DFT results

compound	symmetry	case	method	remark	electron affinity χ [eV]
(100) KO3PdSm surface	C2/m	6.3 Å thin film	HSE06	-	1.57
CoI3	C2/m	2D form, 1-layer slab	revTPSS	-	4.53
(11-20) BeHgS2 surface	R3m	3.7 Å thin film	PBEsol	-	3.90
BiNaSr	-	film, in (10-10) orientation,, thickness t ≈ 7 Å (ordered-cell indices), Ca substitution at the outermost Sr sites	r²SCAN	-	3.03
(311) alpha-lithia surface	-	9.7 Å thin film	HISS	-	1.11
(001) GeMgSr surface	Pnma	8.5 Å thin film	r²SCAN	-	2.16
(100) Cd3Mg2S3Se2 surface	Imm2	4.2 Å thin film	PBEsol	-	3.66
Pt3Se10Zr2	C2/m	2D form, 2-layer	SG4	-	4.59
(001) AuRb3Sn4 surface	Pmmn	13.1 Å thin film	LDA	-	3.17
(11-20) CoMgO6Y2 surface	R-3	8.1 Å thin film	r2SCAN+rVV10	-	5.46
ZnPbF6	R-3	(10-10) surface, 4.6 Å film	PBEsol	-	8.11
AgZnGaSe3	Cm	(010) surface, 4.0 Å film	HSE06	-	3.29
Sb2Te3	-	sheet	LDA	-	4.45
(001) Au2BaSe4Si surface	I222	12.4 Å thin film	HSE06	-	3.51
(100) ordered Rb0.5Li0.5Cl surface	Cmcm	4.1 Å thin film	HSE06	-	1.63
GaTaO4	I41md	(100) surface, 9.8 Å film	HLE16	-	6.97
(100) Cl2Rb surface	I4/mmm	4.5 Å thin film	r2SCAN+SOC	-	3.46
ordered HfS1.2Se0.8	C2/m	2D form, 2-layer	r2SCAN+rVV10	-	5.07
(010) AlGa4P3Sb2 surface	Cm	4.0 Å thin film	LDA	-	3.85
(001) H2PdRb2 surface	I4/mmm	19.0 Å thin film	HISS	-	0.48
(110) beta-GeN2Sr2 surface	-	9.7 Å thin film	PBEsol	-	2.24
Cd2Hg2ZnSe5	I-4m2	(100) surface, 6.4 Å film	HSE06	-	4.14
Cs2SnHg2Te4	C2/m	(010) surface, 9.4 Å film	HSE06	-	2.80
Mo4S4Se6W	Cm	2D form, 1-layer slab	LDA	doubtful	4.37
(001) CdPb2S3 surface	Immm	18.2 Å thin film	LDA	-	4.01
(11-20) H2HfTe surface	R3m	8.9 Å thin film	r²SCAN	-	3.87
(11-20) Ge3SeTe2 surface	P3m1	10.2 Å thin film	LAK	-	4.01
Ca2HgI4	R-3m	2D form, 1-layer slab	rVV10	-	3.06
(100) ordered K0.2Na0.8I surface	Immm	9.2 Å thin film	r²SCAN	-	1.85
MgAg2TiS4	I-4	(100) surface, 8.5 Å film	PBEsol	-	4.91
(11-20) Mg2SSe4Zn3 surface	R3m	8.0 Å thin film	PBEsol	-	3.67
(11-20) CsMoO6Te surface	P312	10.7 Å thin film	PBEsol	-	4.67